Calculated properties

Al$_\text{Ga}$ (site 2 of 2) in Ga$_2$N$_3$Y (space group P3m1, #156) (substitution level 1/8) was studied in r2SCAN+rVV10, where its theoretical largest eigenvalue gap in the neighborhood of the Fermi level equals 1.806 eV and its theoretical energy separation between the highest filled and lowest empty states equals 1.806 eV.
N$_6$Sc$_5$Y (space group C2/m, #12) was studied in GGA-PBE, where its lattice constant a equals 14.14 Å, its unit cell dimension b equals 3.245 Å, its lattice constant c equals 6.496 Å, its crystal density equals 4.552 g/cm³, its average nearest-neighbor distance equals 2.237 Å and its conventional unit cell angle β equals 103.3 deg.
Within RPBE, TiGeSi (space group F222) (remark: doubtful: it includes the strain energy of another functional's geometry) is found to have an E$_{form}$ of -0.42 eV atom⁻¹.
Within HSEsol, a (101)-oriented InTe surface (space group I4/mcm, #140) (film thickness 8.1 Å) is found to have an IP of 4.57 eV.
Within DFT-LDA, the (11-20) surface of CdZnO2 (space group P3m1) (10.1 Å film) (remark: doubtful: it includes the strain energy of another functional's geometry) is found to have a surface energy of 0.89 J/m².
Within PET-OMat-S (machine-learned potential), CoNiAl2 (space group I4/mmm) is found to have an E$_{form}$ of -0.61 eV atom⁻¹.
Within r²SCAN, a neutral Sb-on-Nb antisite in NbFeSb (space group F-43m) (24-atom cell) is found to have an average outward relaxation of the first-neighbor shell around the defect of 0.021 Å and a maximum change in position of a host atom of 0.045 Å.
Within GGA-PBEsol, a (10-10)-oriented CSi surface (space group P6$_3$/mmc, #194) (film thickness 4.9 Å) is found to have an average nearest-neighbor distance of 1.966 Å, a z$_{max}$ − z$_{min}$ of the slab's atomic positions of 3.860 Å and a minimum distance between any two atoms of 1.953 Å.
Within r2SCAN+D3(BJ), ordered In$_{0.25}$Ga$_{0.75}$Se (space group P2$_1$/m, #11) is found to have an orientationally averaged effective hole mass (harmonic average) of 0.295 m_e.
NV (space group P6$_3$/mmc, #194) was studied in r2SCAN+rVV10, where its N(E) within ~0.4 eV of E$_F$ equals 0.477 states/eV per atom.
Within GGA-PBEsol, a neutral Ni vacancy in NiSi2 (space group Fm-3m) (24-atom cell, Ni-rich) is found to have an E$_f$ of 2.43 eV.
Within GGA-PBE, a (110) film of HfC (about 14 Å thick, with Nb for the outermost Hf) (remark: doubtful) is found to have a N(E) within ~0.2 eV of E$_F$ of 0.331 states/eV per atom.
a (001)-oriented PtSSn surface (space group P2$_1$3, #198) (film thickness 12.2 Å) was studied in GGA-PBE, where its IP equals 4.60 eV.
Within DFT-LDA, Cd$_\text{Sc}^{0}$ in AlCdO$_4$Sc (space group R3m, #160) (supercell of 28 atoms) is found to have a net spin magnetisation per cell of 0.956 μ_B and a max. atomic spin moment m$_s$ of 0.107 μ_B.
Within GGA-PBE, Se$_\text{Cl}$ (site 4 of 4) in BBa$_2$Cl$_{17}$Zr$_6$ (space group I4/m, #87) (substitution level 1/17) (remark: doubtful: it includes the strain energy of another functional's geometry) is found to have a substitutional energy of 2.13 eV.
a (11-20)-oriented CuPt-ordered GaP$_{0.5}$As$_{0.5}$ surface (film thickness 5.9 Å) was studied in PBE0@PBE, where its theoretical direct gap E$_g$,dir equals 1.822 eV. When GaP0.5As0.5 (alloy, F-43m) is measured, the smallest direct gap is 2.04 eV (polycrystal, 1e+17 carriers per cm³, 300 K, electroreflectance).